| Compound | Symmetry | Theory | Result |
|---|---|---|---|
| Ag2Mo3O16Te3 | C2 | r²SCAN shifted to the HSE06 gap | refractive index in the long-wavelength limit 2.21; high-frequency dielectric constant ε_∞ 4.88; n(589 nm) 2.30; birefringence Δn at long wavelengths 0.091; optical anisotropy Δn (589 nm) 0.108; Abbe value 17 |
| PrZnSbO | P4/nmm | r²SCAN shifted to the HSE06 gap | refractive index in the long-wavelength limit 3.20; high-frequency dielectric constant ε_∞ 10.2; n(589 nm) 3.72; birefringence Δn at long wavelengths 0.174; optical anisotropy Δn (589 nm) 0.358; photon energy at which the direct absorption coefficient reaches 1 μm⁻¹ 2.58 eV |
| KO4Rb2Tc | I-4 | r²SCAN shifted to the HSE06 gap | refractive index in the long-wavelength limit 1.85; high-frequency dielectric constant ε_∞ 3.42; n(589 nm) 1.92; birefringence Δn at long wavelengths 0.130; optical anisotropy Δn (589 nm) 0.141; photon energy at which the direct absorption coefficient reaches 1 μm⁻¹ 2.62 eV |
| Br8Fe2RbSn | P1 | r²SCAN+U+rVV10 shifted to the HSE06 gap | refractive index in the long-wavelength limit 1.99; high-frequency dielectric constant ε_∞ 3.96; n(589 nm) 2.26; birefringence Δn at long wavelengths 0.026; optical anisotropy Δn (589 nm) 0.060; photon energy at which the direct absorption coefficient reaches 1 μm⁻¹ 2.11 eV |
| LiMn2O2(PO4)2 | P1 | r²SCAN+U shifted to the HSE06 gap | refractive index in the long-wavelength limit 2.14; high-frequency dielectric constant ε_∞ 4.56; n(589 nm) 2.31; birefringence Δn at long wavelengths 0.302; optical anisotropy Δn (589 nm) 0.505; photon energy at which the direct absorption coefficient reaches 1 μm⁻¹ 2.68 eV |
| Al3Ge2O14SbSr3 | P321 | r²SCAN shifted to the HSE06 gap | refractive index in the long-wavelength limit 1.72; high-frequency dielectric constant ε_∞ 2.96; n(589 nm) 1.74; birefringence Δn at long wavelengths 0.018; optical anisotropy Δn (589 nm) 0.019; Abbe value 57 |
| Sr4Ta2O9 | Pbcn | r²SCAN shifted to the HSE06 gap | refractive index in the long-wavelength limit 1.88; high-frequency dielectric constant ε_∞ 3.53; n(589 nm) 1.91; birefringence Δn at long wavelengths 0.074; optical anisotropy Δn (589 nm) 0.079; Abbe value 42 |
| Cs2I5Tl | I4mm | r²SCAN+rVV10 shifted to the HSE06 gap | refractive index in the long-wavelength limit 2.19; high-frequency dielectric constant ε_∞ 4.81; n(589 nm) 2.57; birefringence Δn at long wavelengths 0.246; optical anisotropy Δn (589 nm) 0.032; photon energy at which the direct absorption coefficient reaches 1 μm⁻¹ 1.42 eV |
| K2TlGaO4 | I-4 | r²SCAN shifted to the HSE06 gap | refractive index in the long-wavelength limit 1.88; high-frequency dielectric constant ε_∞ 3.53; n(589 nm) 1.97; birefringence Δn at long wavelengths 0.072; optical anisotropy Δn (589 nm) 0.054; Abbe value 10 |
| F3PbTl | R3c | r²SCAN shifted to the HSE06 gap+SOC | refractive index in the long-wavelength limit 1.90; high-frequency dielectric constant ε_∞ 3.61; n(589 nm) 1.95; birefringence Δn at long wavelengths 0.064; optical anisotropy Δn (589 nm) 0.074; Abbe value 23 |
| AuSc3O6 | P-1 | r²SCAN shifted to the HSE06 gap | refractive index in the long-wavelength limit 2.21; high-frequency dielectric constant ε_∞ 4.89; n(589 nm) 2.28; birefringence Δn at long wavelengths 0.303; optical anisotropy Δn (589 nm) 0.356; Abbe value 23 |
| CuFeF5 | P-1 | r²SCAN+U shifted to the HSE06 gap | refractive index in the long-wavelength limit 1.54; high-frequency dielectric constant ε_∞ 2.38; n(589 nm) 1.56; birefringence Δn at long wavelengths 0.106; optical anisotropy Δn (589 nm) 0.117; Abbe value 43 |
| Ag2SiTe3 | Cmc2_1 | r²SCAN+rVV10 shifted to the HSE06 gap | refractive index in the long-wavelength limit 3.10; high-frequency dielectric constant ε_∞ 9.62; n(589 nm) 3.33; birefringence Δn at long wavelengths 0.197; optical anisotropy Δn (589 nm) 0.665; photon energy at which the direct absorption coefficient reaches 1 μm⁻¹ 1.40 eV |
| AgAlAs2Na2 | Ibam | r²SCAN shifted to the HSE06 gap | refractive index in the long-wavelength limit 3.02; high-frequency dielectric constant ε_∞ 9.12; n(589 nm) 3.64; birefringence Δn at long wavelengths 0.294; optical anisotropy Δn (589 nm) 0.584; photon energy at which the direct absorption coefficient reaches 1 μm⁻¹ 1.37 eV |
| K5NaP2 | P63/mmc | r²SCAN+rVV10 shifted to the HSE06 gap | refractive index in the long-wavelength limit 2.55; high-frequency dielectric constant ε_∞ 6.51; n(589 nm) 2.65; birefringence Δn at long wavelengths 0.249; optical anisotropy Δn (589 nm) 1.321; photon energy at which the direct absorption coefficient reaches 1 μm⁻¹ 0.90 eV |
| Ba(OH)2·H2O | Pmc2_1 | r²SCAN+rVV10 shifted to the HSE06 gap | refractive index in the long-wavelength limit 1.63; high-frequency dielectric constant ε_∞ 2.66; n(589 nm) 1.64; birefringence Δn at long wavelengths 0.035; optical anisotropy Δn (589 nm) 0.037; Abbe value 64 |